Simulation summary

ScHf<sub>5</sub>N<sub>6</sub> (space group C2/m), neutral N vacancy (V<sub>N</sub>) (site 2 of 2), 36-atom supercell; r2SCAN meta-GGA; average outward movement of the atoms coordinating the defect site 0.026 Å; displacement d<sub>max</sub> of the most displaced host atom 0.054 Å
cementite-type Cr<sub>3</sub>C, (010) facet, thickness t = 16.5 Å; HSE06 hybrid DFT; calculated bandgap energy 0.0 eV
VMoO5 (space group Cm), (010) surface, 7.4 Å film; HSE06 hybrid DFT (remark: doubtful: it includes the strain energy of another functional's geometry); surface energy γ 0.7 J/m^2
α-uranium oxytetrafluoride; r2SCAN meta-GGA; calculated width of the largest electronic gap close to E<sub>F</sub> 2.846 eV; calculated energy separation between the highest filled and lowest empty states 2.846 eV
MgPb<sub>7</sub>Se<sub>7</sub>S (space group Cm); r2SCAN meta-GGA; average distance from Se to its 6 nearest neighbors 3.048 Å; average distance from S to its 6 nearest neighbors 3.009 Å
KRhSe2 (space group P-3m1), (10-10) surface, 9.9 Å film; GGA-PBEsol; IP 4.0 eV
LiH<sub>2</sub>OCl (space group Pmma); HSE06 hybrid DFT; calculated width of the largest electronic gap close to E<sub>F</sub> 6.768 eV; calculated energy separation between the highest filled and lowest empty states 6.768 eV
NiAl<sub>4</sub> (space group I4/mmm), neutral Ni vacancy (V<sub>Ni</sub>), 45-atom supercell; r2SCAN meta-GGA (remark: doubtful); mean density of states in a window of roughly ±0.4 eV centred on E<sub>F</sub> 0.363 states/eV per atom
CaLa<sub>2</sub>In<sub>9</sub> (space group P4/mmm), neutral In vacancy (V<sub>In</sub>) (site 1 of 4), 24-atom supercell; r2SCAN+SOC; mean density of states in a window of roughly ±0.4 eV centred on E<sub>F</sub> 0.478 states/eV per atom
ordered Mg<sub>0.5</sub>Cd<sub>0.5</sub>Se (space group Pmc2<sub>1</sub>), Zn-for-Cd substitution (Zn<sub>Cd</sub>), 1 in every 8 substituted; HSE06 hybrid DFT; calculated width of the largest electronic gap close to E<sub>F</sub> 2.586 eV; calculated energy separation between the highest filled and lowest empty states 2.586 eV
Au<sub>3</sub>Ag<sub>2</sub>In<sub>2</sub> (space group C2/m), (110) facet, thickness t = 7.6 Å; SOGGA; work function φ 4.3 eV
YNb<sub>3</sub>Fe<sub>8</sub> (space group P3m1), neutral interstitial N atom (N<sub>i</sub>), 36-atom simulation cell, with respect to the elemental phases; r2SCAN+rVV10 (remark: doubtful: it includes the strain energy of another functional's geometry); formation enthalpy -1.5 eV
ZnAl<sub>4</sub>O<sub>7</sub> (space group C2/c), neutral O vacancy (V<sub>O</sub>) (site 1 of 4), 48-atom supercell; HSE06 hybrid DFT; calculated width of the largest electronic gap close to E<sub>F</sub> 3.543 eV; calculated energy separation between the highest filled and lowest empty states 3.543 eV
tin sesquioxide (space group C2/m); r2SCAN+D3(BJ); average electron effective mass 0.36 m0
silver gallium oxide (space group Pna2<sub>1</sub>), Pb-for-Ga substitution (Pb<sub>Ga</sub>), 1 in every 8 substituted; GGA-PBEsol; substitutional energy 3.0 eV
V<sub>2</sub>AgO<sub>6</sub> (space group P-1); HISS; calculated bandgap energy 2.8 eV